Computed values

Mo2ReSSe5 [Cm, monoclinic]
functional: r²SCAN+D3(BJ)
shortest center-to-vertex distance in the S coordination polyhedron: 2.360 Å
largest S–ligand distance in the first coordination shell: 2.393 Å

WRuAl2 [Amm2, orthorhombic]
functional: PET-OMat-S (machine-learned potential)
cell volume per atom: 14.8 Å^3/atom

Rb2SnCl2I4 [C2/m, monoclinic]
functional: DFT (PBEsol)
conduction-band effective mass: 0.37 m_0

SrInAlGe2 [P3m1, trigonal]
functional: DFT (PBEsol)
density of states within about 0.2 eV of the Fermi energy: 0.128 states/eV per atom
G_VRH: 30.22 GPa
VRH-averaged elastic modulus E: 76.10 GPa
C11: 106.2 GPa
C12: 38.32 GPa
C13: 26.84 GPa

SnPb4SeTe4 [C2/m], -1% uniaxial strain along [001]
functional: hybrid DFT (HSE06)
a: 15.05 Å
lattice parameter b: 4.550 Å
unit-cell parameter c: 11.00 Å
density ρ: 7.762 g/cc
average distance from each atom to its closest neighbor: 3.142 Å
shortest center-to-vertex distance in the Sn coordination polyhedron: 3.165 Å

ordered In0.625Al0.375P [Cm, monoclinic]
functional: DFT (r2SCAN)
lowest zone-center optical phonon frequency (negative if imaginary): 50.28 cm^-1

CrB-type NiB, shear strain of +2.25% between the [100] and [010] directions
functional: MACE-MPA-0 (machine-learned potential)
lowest zone-center optical phonon frequency (negative if imaginary): 195.8 cm^-1

Cs2CaGeCl6 [Fm-3m, cubic]
functional: DFT (r2SCAN)
ΔE_f: -2.03 eV atom⁻¹

Al2PN [P-4m2, tetragonal]
functional: DFT (PBEsol)
cell volume per atom: 14.8 Å^3/atom

1T-TaTe2 [P-3m1, trigonal]
functional: r²SCAN+D3(BJ)
lowest zone-center optical phonon frequency (negative if imaginary): 116.1 cm^-1

La2Ag2SiSn [P3m1]
functional: DFT (r2SCAN)
a: 4.654 Å
unit-cell parameter c: 8.098 Å
density ρ: 7.000 g/cc
average distance from each atom to its closest neighbor: 2.886 Å

ordered Cd0.6Zn0.4Se0.6S0.2Te0.2 [Cm, monoclinic]
functional: DFT (PBEsol)
cell volume per atom: 25.9 Å^3/atom